According to r²SCAN+D3(BJ), tetragonal carbon disulfide in P42/mnm (+2.25% biaxial strain in the (001) plane, other dimensions held) has a lowest ω_opt(Γ) (< 0 if imaginary) of 48.75 1/cm. According to PET-OMat-S (machine-learned potential), orthorhombic Ca2In6SiGe in Amm2 has a lowest ω_opt(Γ) (< 0 if imaginary) of -43.54 1/cm. At the SevenNet-l3i5+D3(BJ) (machine-learned potential) level, YGeNO2 in Imma shows a lowest ω_opt(Γ) (< 0 if imaginary) of -92.37 1/cm. According to HSE06+D3(BJ), C20H14F4O4 in P-1 (at 2 GPa) has a lowest ω_opt(Γ) (< 0 if imaginary) of 41.00 1/cm. At the DFT-PBEsol level, monoclinic Ba2PtCu in P21/m shows a lowest ω_opt(Γ) (< 0 if imaginary) of 37.89 1/cm. At the DFT-PBEsol level, monoclinic MgSc2Se2S2 in C2 shows a lowest ω_opt(Γ) (< 0 if imaginary) of 69.32 1/cm, a mean high-frequency relative permittivity of 5.313 and a static refractive index n(0) averaged over directions of 2.305. According to DFT (r2SCAN), orthorhombic Au2CdSiS2Se2 in Fmm2 has a lowest ω_opt(Γ) (< 0 if imaginary) of -40.92 1/cm. At the MACE-MPA-0 (machine-learned potential) level, trigonal Sc4Sb2SiP in P-3m1 shows a lowest ω_opt(Γ) (< 0 if imaginary) of 72.99 1/cm. According to PET-OMat-S (machine-learned potential), rhombohedral TiW6Al in R-3m has a lowest ω_opt(Γ) (< 0 if imaginary) of 93.63 1/cm. According to DFT-PBEsol, tetragonal Li4UO5 in I4/m (+0.75% biaxial strain in the (001) plane) has a lowest ω_opt(Γ) (< 0 if imaginary) of 171.0 1/cm, a mean high-frequency relative permittivity of 4.295, a static refractive index n(0) averaged over directions of 2.072 and a refractive index difference ne − no of 0.075. According to PET-OMat-S (machine-learned potential), orthorhombic Cs2Au2HfSe4 in C222 has a lowest ω_opt(Γ) (< 0 if imaginary) of 25.01 1/cm. According to PET-OMat-S (machine-learned potential), Sr2Fe2BiPN in Cm has a lowest ω_opt(Γ) (< 0 if imaginary) of 73.19 1/cm.